Calculated properties

[DFT-PBE] Zn4S2SeTe (P3m1), P3m1-ordered, unlike-pair fraction 40%: relative energy vs. the P3m1 ordering with 20% heteroatomic pairs = 0.844 meV atom⁻¹